trigonal Cl1 Sb1 Te1 (P3m1) by r²SCAN -> ρ_calc 4.83 g/cc, ΔE vs. competing phases 1 meV/atom, E_coh 2.57 eV/atom